First-principles data

Sr3In5 (Cmcm), electrons by HSE06 with spin–orbit coupling -> S at carrier concentration 1e+18 cm⁻³ and T = 900 K 19 uV/K, S at carrier concentration 1e+19 cm⁻³ and T = 900 K 19 uV/K, S at carrier concentration 1e+20 cm⁻³ and T = 900 K 20 uV/K, S at carrier concentration 1e+21 cm⁻³ and T = 900 K 28 uV/K
WZnN₂ (P6₃mc), conduction electrons by r2SCAN with spin–orbit coupling (remark: The undoped crystal's own electrons and holes change the coefficient by 10 μV/K or more up to 10²⁰ per cm³ at 300 K, up to 10²⁰ at 600 K and up to 10²⁰ at 900 K, and the second set's often at heavier doping and lower temperature too. Those values hang on the overlap, and on giving electrons and holes the same relaxation time. r2SCAN can close a real gap. HSE06 gives these bands a gap of 0.35 eV) -> S at carrier concentration 1e+18 cm⁻³ and T = 900 K -81 uV/K, S at carrier concentration 1e+19 cm⁻³ and T = 900 K -88 uV/K, S at carrier concentration 1e+20 cm⁻³ and T = 900 K -138 uV/K, S at carrier concentration 1e+21 cm⁻³ and T = 900 K -120 uV/K
La₃TeO₉B (P6₃), conduction electrons by HSE06 with spin–orbit coupling -> S at carrier concentration 1e+18 cm⁻³ and T = 900 K -650 uV/K, S at carrier concentration 1e+19 cm⁻³ and T = 900 K -452 uV/K, S at carrier concentration 1e+20 cm⁻³ and T = 900 K -258 uV/K, S at carrier concentration 1e+21 cm⁻³ and T = 900 K -85 uV/K
Rh₈Sr₃B₆ (Fmmm), conduction electrons by HSE06 with spin–orbit coupling -> S at carrier concentration 1e+18 cm⁻³ and T = 900 K 5 uV/K, S at carrier concentration 1e+19 cm⁻³ and T = 900 K 5 uV/K, S at carrier concentration 1e+20 cm⁻³ and T = 900 K 5 uV/K, S at carrier concentration 1e+21 cm⁻³ and T = 900 K 9 uV/K
NaKTe (Pnma), p-type carriers by r2SCAN with spin–orbit coupling -> S at carrier concentration 1e+18 cm⁻³ and T = 900 K 719 uV/K, S at carrier concentration 1e+19 cm⁻³ and T = 900 K 521 uV/K, S at carrier concentration 1e+20 cm⁻³ and T = 900 K 325 uV/K, S at carrier concentration 1e+21 cm⁻³ and T = 900 K 142 uV/K
chalcopyrite CdGeP2 (I-42d), holes by HSE06 with spin–orbit coupling -> S at carrier concentration 1e+18 cm⁻³ and T = 900 K 652 uV/K, S at carrier concentration 1e+19 cm⁻³ and T = 900 K 456 uV/K, S at carrier concentration 1e+20 cm⁻³ and T = 900 K 272 uV/K, S at carrier concentration 1e+21 cm⁻³ and T = 900 K 126 uV/K
C₁₄H₈Ag₂N₈ (P-1), conduction electrons by r2SCAN with spin–orbit coupling -> S at carrier concentration 1e+18 cm⁻³ and T = 900 K -691 uV/K, S at carrier concentration 1e+19 cm⁻³ and T = 900 K -493 uV/K, S at carrier concentration 1e+20 cm⁻³ and T = 900 K -296 uV/K, S at carrier concentration 1e+21 cm⁻³ and T = 900 K -102 uV/K
Sr₆YAlB₆O₁₈ (R-3), p-type carriers by HSE06 with spin–orbit coupling (remark: The holes are so heavy that they may hop rather than move in bands, which the calculation assumes) -> S at carrier concentration 1e+18 cm⁻³ and T = 900 K 870 uV/K, S at carrier concentration 1e+19 cm⁻³ and T = 900 K 672 uV/K, S at carrier concentration 1e+20 cm⁻³ and T = 900 K 473 uV/K, S at carrier concentration 1e+21 cm⁻³ and T = 900 K 274 uV/K
Cu₃Pt₉B₅ (P-62m), p-type carriers by r2SCAN with spin–orbit coupling (remark: The undoped crystal's own electrons and holes change the coefficient by 10 μV/K or more up to 10²¹ per cm³ at 300 K, up to 10²¹ at 600 K and up to 10²¹ at 900 K, and the second set's often at heavier doping and lower temperature too. Those values, of which some even have their sign reversed, hang on the overlap, and on giving electrons and holes the same relaxation time. r2SCAN can close a real gap. HSE06 gives these bands no gap) -> S at carrier concentration 1e+18 cm⁻³ and T = 900 K -26 uV/K, S at carrier concentration 1e+19 cm⁻³ and T = 900 K -26 uV/K, S at carrier concentration 1e+20 cm⁻³ and T = 900 K -26 uV/K, S at carrier concentration 1e+21 cm⁻³ and T = 900 K -25 uV/K
AuCs₃Ge₄ (Pmmn), conduction electrons by HSE06 with spin–orbit coupling -> S at carrier concentration 1e+18 cm⁻³ and T = 900 K -619 uV/K, S at carrier concentration 1e+19 cm⁻³ and T = 900 K -441 uV/K, S at carrier concentration 1e+20 cm⁻³ and T = 900 K -247 uV/K, S at carrier concentration 1e+21 cm⁻³ and T = 900 K -89 uV/K
C₁₀H₈CdN₂O₄S (P-42₁m), p-type carriers by r2SCAN with spin–orbit coupling -> S at carrier concentration 1e+18 cm⁻³ and T = 900 K 738 uV/K, S at carrier concentration 1e+19 cm⁻³ and T = 900 K 540 uV/K, S at carrier concentration 1e+20 cm⁻³ and T = 900 K 342 uV/K, S at carrier concentration 1e+21 cm⁻³ and T = 900 K 148 uV/K
AgAsS (Pnma), electrons by r2SCAN with spin–orbit coupling (remark: The undoped crystal's own electrons and holes change the coefficient by 10 μV/K or more up to 10¹⁹ per cm³ at 300 K, up to 10¹⁹ at 600 K and up to 10²⁰ at 900 K, and the second set's often at heavier doping and lower temperature too. Those values hang on the gap, and on giving electrons and holes the same relaxation time. r2SCAN usually makes a gap too narrow. HSE06 gives these bands a gap of 0.60 eV) -> S at carrier concentration 1e+18 cm⁻³ and T = 900 K -75 uV/K, S at carrier concentration 1e+19 cm⁻³ and T = 900 K -101 uV/K, S at carrier concentration 1e+20 cm⁻³ and T = 900 K -196 uV/K, S at carrier concentration 1e+21 cm⁻³ and T = 900 K -81 uV/K
CuYCaTe₃ (P2₁/m), conduction electrons by HSE06 with spin–orbit coupling -> S at carrier concentration 1e+18 cm⁻³ and T = 900 K -502 uV/K, S at carrier concentration 1e+19 cm⁻³ and T = 900 K -354 uV/K, S at carrier concentration 1e+20 cm⁻³ and T = 900 K -161 uV/K
Ag₄K₂S₃ (C2/m), p-type carriers by HSE06 with spin–orbit coupling -> S at carrier concentration 1e+18 cm⁻³ and T = 900 K 528 uV/K, S at carrier concentration 1e+19 cm⁻³ and T = 900 K 415 uV/K, S at carrier concentration 1e+20 cm⁻³ and T = 900 K 221 uV/K, S at carrier concentration 1e+21 cm⁻³ and T = 900 K 66 uV/K
Zn₃GeF₈ (Cm), p-type carriers by HSE06 with spin–orbit coupling -> S at carrier concentration 1e+18 cm⁻³ and T = 900 K 769 uV/K, S at carrier concentration 1e+19 cm⁻³ and T = 900 K 570 uV/K, S at carrier concentration 1e+20 cm⁻³ and T = 900 K 372 uV/K, S at carrier concentration 1e+21 cm⁻³ and T = 900 K 170 uV/K
BaAgSF (P4/nmm), electrons by HSE06 with spin–orbit coupling -> S at carrier concentration 1e+18 cm⁻³ and T = 900 K -524 uV/K, S at carrier concentration 1e+19 cm⁻³ and T = 900 K -328 uV/K, S at carrier concentration 1e+20 cm⁻³ and T = 900 K -149 uV/K
Rh₃DyC (Pm-3m), conduction electrons by HSE06 -> S at carrier concentration 1e+18 cm⁻³ and T = 900 K -6 uV/K, S at carrier concentration 1e+19 cm⁻³ and T = 900 K -6 uV/K, S at carrier concentration 1e+20 cm⁻³ and T = 900 K -9 uV/K, S at carrier concentration 1e+21 cm⁻³ and T = 900 K -22 uV/K
GaGeAsS (P3m1), p-type carriers by r2SCAN with spin–orbit coupling (remark: The undoped crystal's own electrons and holes change the coefficient by 10 μV/K or more up to 10¹⁸ per cm³ at 900 K, and the second set's often at heavier doping and lower temperature too. Those values hang on the gap, and on giving electrons and holes the same relaxation time. r2SCAN usually makes a gap too narrow. HSE06 gives these bands a gap of 1.50 eV) -> S at carrier concentration 1e+18 cm⁻³ and T = 900 K 578 uV/K, S at carrier concentration 1e+19 cm⁻³ and T = 900 K 396 uV/K, S at carrier concentration 1e+20 cm⁻³ and T = 900 K 206 uV/K, S at carrier concentration 1e+21 cm⁻³ and T = 900 K 73 uV/K
CsNdO2 (P63/mmc), electrons by r2SCAN with spin–orbit coupling -> S at carrier concentration 1e+18 cm⁻³ and T = 900 K -664 uV/K, S at carrier concentration 1e+19 cm⁻³ and T = 900 K -466 uV/K, S at carrier concentration 1e+20 cm⁻³ and T = 900 K -271 uV/K, S at carrier concentration 1e+21 cm⁻³ and T = 900 K -102 uV/K
ZrZnBa₂S₅ (Cmc2₁), conduction electrons by r2SCAN with spin–orbit coupling -> S at carrier concentration 1e+18 cm⁻³ and T = 900 K -617 uV/K, S at carrier concentration 1e+19 cm⁻³ and T = 900 K -424 uV/K, S at carrier concentration 1e+20 cm⁻³ and T = 900 K -228 uV/K, S at carrier concentration 1e+21 cm⁻³ and T = 900 K -57 uV/K
lead(II) sulfate (Pnma), p-type carriers by r2SCAN with spin–orbit coupling -> S at carrier concentration 1e+18 cm⁻³ and T = 900 K 820 uV/K, S at carrier concentration 1e+19 cm⁻³ and T = 900 K 621 uV/K, S at carrier concentration 1e+20 cm⁻³ and T = 900 K 423 uV/K, S at carrier concentration 1e+21 cm⁻³ and T = 900 K 226 uV/K
vacancy-ordered double perovskite rubidium hexabromopalladate, conduction electrons by HSE06 with spin–orbit coupling -> S at carrier concentration 1e+18 cm⁻³ and T = 900 K -616 uV/K, S at carrier concentration 1e+19 cm⁻³ and T = 900 K -428 uV/K, S at carrier concentration 1e+20 cm⁻³ and T = 900 K -236 uV/K, S at carrier concentration 1e+21 cm⁻³ and T = 900 K -77 uV/K
wolframite-type zinc tungstate, p-type carriers by r2SCAN with spin–orbit coupling -> S at carrier concentration 1e+18 cm⁻³ and T = 900 K 846 uV/K, S at carrier concentration 1e+19 cm⁻³ and T = 900 K 648 uV/K, S at carrier concentration 1e+20 cm⁻³ and T = 900 K 450 uV/K, S at carrier concentration 1e+21 cm⁻³ and T = 900 K 252 uV/K
Ir₄YB₄ (P4₂/n), conduction electrons by HSE06 with spin–orbit coupling -> S at carrier concentration 1e+18 cm⁻³ and T = 900 K 14 uV/K, S at carrier concentration 1e+19 cm⁻³ and T = 900 K 14 uV/K, S at carrier concentration 1e+20 cm⁻³ and T = 900 K 14 uV/K, S at carrier concentration 1e+21 cm⁻³ and T = 900 K 13 uV/K